Computed values

ordered CsI0.5Br0.5 (Fm-3m, No. 225) by DFT-PBEsol → bulk modulus 14 GPa
PtNi3Ti2Si2 (Pm) by SevenNet-l3i5 (machine-learned potential) → bulk modulus 174 GPa
ordered Sc0.5Ga0.5N (P4/mmm, No. 123) by DFT (LDA) → bulk modulus 222 GPa
SrTiO3 (Pm-3m), on the lattice of SrNbO3 by MACE-MPA-0 (machine-learned potential) → bulk modulus 110 GPa; vs experimental value: unstrained SrTiO3 (cubic, Pm-3m): bulk modulus = 183 GPa (polycrystal, 293 K, isotropic average from single-crystal data)
InGa2Al3As6 (P31m, No. 157) by r2SCAN+D3(BJ) → bulk modulus 74 GPa
diamond cubic silicon by DFT-r2SCAN → bulk modulus 98 GPa; vs experimental value: bulk modulus = 97.8 GPa (single crystal, 293 K, from single-crystal elastic constants)
ordered W0.5Mo0.5Rh3 (P-6m2, No. 187) by MACE-MPA-0 (machine-learned potential) → bulk modulus 315 GPa
YGaN2 (P3m1, No. 156) by DFT-PBE → bulk modulus 119 GPa
ilmenite-type magnesium metastannate (R-3, No. 148) by DFT-PBE → bulk modulus 140 GPa
half-Heusler TbNiSb (F-43m) by DFT-PBEsol → bulk modulus 98 GPa
fcc platinum by DFT-PBEsol → bulk modulus 290 GPa; vs experimental value: bulk modulus = 278.3 GPa (fcc)
NiAu7 (Fm-3m, No. 225) by PET-OMat-S (machine-learned potential) → bulk modulus 141 GPa
GaAlPSb (P3m1) by DFT-PBEsol → bulk modulus 62 GPa
fluorite-type stannic oxide (Fm-3m, No. 225), at the lattice parameters of ZrO2 by vdW-DF-cx → bulk modulus 226 GPa; vs experimental value: unstrained SnO2 (cassiterite (rutile structure), P42/mnm): bulk modulus = 212.3 GPa (298 K, adiabatic)
HfSSe (P3m1) by DFT (LDA) → bulk modulus 45 GPa
BFN (Ba2FeNbO6) (Amm2, No. 38) by SevenNet-0 (machine-learned potential) → bulk modulus 120 GPa